[r2SCAN] Ni-Pt compound Ni5Pt3 (Immm), (0 0 1) surface: surface energy = 2.23 J/m2
[r2SCAN] (0 0 1) Si4O7S2 surface (C2) (remark: may be polar): surface energy = 0.78 J/m2
[r²SCAN+rVV10] (0 1 -1) SrPd(SO3)2 surface (P-1): surface energy = 0.40 J/m2
[r²SCAN+D4] (2 0 -1) As2Se2S surface (C2/m): surface energy = 0.28 J/m2
[r²SCAN+rVV10] (10-12) cadmium metaarsenate surface (P-31m): surface energy = 1.12 J/m2
[r2SCAN] (0 1 0) ZnSi3C2N2 surface (Pmn2_1): surface energy = 1.61 J/m2
[PBEsol] titanium vanadium molybdenum nitride TiVMoN3 (R3), (10-10) surface: surface energy = 3.35 J/m2
[r2SCAN] (3 1 1) rocksalt zinc(II) oxide surface (Fm-3m): surface energy = 1.18 J/m2